First-principles data

Task: estimate the GGA-PBEsol result for Gd,Nb co-doped antipolar orthorhombic Pbca ZrO₂ with 3.12% Gd and 3.12% Nb on the cation sites (0 GPa, Zr₃₀GdNbO₆₄ quasirandom supercell, single configuration) (remark: not checked against measurements).
Answer: shortest edge of the pseudocubic cell 5.028 Å, middle edge of the pseudocubic cell 5.078 Å and longest edge of the pseudocubic cell 5.252 Å

Q: What does r²SCAN give for tetragonal (P42/nmc) HfO2 with Ce on 12.5% of the cation sites (stress-free, one quasi-random Hf28Ce4O64 cell) (remark: the tetragonal cell is distorted, and is tetragonal only on average)?
A: The shortest edge of the pseudocubic cell is 5.142 Å, the middle edge of the pseudocubic cell is 5.148 Å and the longest edge of the pseudocubic cell is 5.177 Å.

Task: estimate the GGA-PBEsol result for Hf₀.₅Zr₀.₅O₂ + 6.25 at.% Sr (cation basis), orthorhombic Pbca, antipolar, with 3.12% of O sites empty to balance the dopant charge (0 GPa, Hf₁₅Zr₁₅Sr₂O₆₂ quasirandom supercell, single configuration) (remark: not checked against measurements).
Answer: shortest edge of the pseudocubic cell 5.010 Å, middle edge of the pseudocubic cell 5.108 Å and longest edge of the pseudocubic cell 5.261 Å

Task: estimate the r²SCAN result for ZrO₂:Mg (Pca2₁, 3.12% cation-site substitution, 1.56% of O sites vacant for charge balance) (polar-phase (111) in-plane lattice, ε_∥ = -2%, this phase in its lowest-energy epitaxial orientation, single quasirandom Zr₃₁MgO₆₃ supercell) (remark: not checked against measurements).
Answer: shortest edge of the pseudocubic cell 5.042 Å, middle edge of the pseudocubic cell 5.075 Å and longest edge of the pseudocubic cell 5.232 Å

Q: What does r2SCAN+rVV10 give for monoclinic (P21/c) Hf0.5Zr0.5O2 with S on 3.12% of the anion sites (0 GPa, Hf₁₆Zr₁₆O₆₂S₂ quasirandom supercell, single configuration) (remark: not checked against measurements)?
A: The shortest edge of the pseudocubic cell is 5.126 Å, the middle edge of the pseudocubic cell is 5.229 Å and the longest edge of the pseudocubic cell is 5.263 Å.

Task: estimate the r2SCAN+rVV10 result for In-Ta co-doped Pbcn Hf₀.₅Zr₀.₅O₂ (3.12 cat.% In, 3.12 cat.% Ta) (0 GPa, Hf₁₅Zr₁₅InTaO₆₄ quasirandom supercell, single configuration) (remark: not checked against measurements).
Answer: shortest edge of the pseudocubic cell 4.945 Å, middle edge of the pseudocubic cell 5.203 Å and longest edge of the pseudocubic cell 5.693 Å

Q: What does r²SCAN give for monoclinic (P21/c) HfO2 with La on 6.25% of the cation sites, Al on 6.25% of the cation sites and compensating vacancies on 3.12% of the O sites (stress-free, one quasi-random Hf28La2Al2O62 cell) (remark: not checked against measurements)?
A: The shortest edge of the pseudocubic cell is 5.116 Å, the middle edge of the pseudocubic cell is 5.189 Å and the longest edge of the pseudocubic cell is 5.298 Å.

Task: estimate the r2SCAN+rVV10 result for monoclinic (P21/c) Hf0.5Zr0.5O2 with Si on 9.38% of the cation sites (stress-free, one quasi-random Zr15Hf14Si3O64 cell) (remark: not checked against measurements; the monoclinic phase is strongly distorted).
Answer: shortest edge of the pseudocubic cell 5.070 Å, middle edge of the pseudocubic cell 5.092 Å and longest edge of the pseudocubic cell 5.349 Å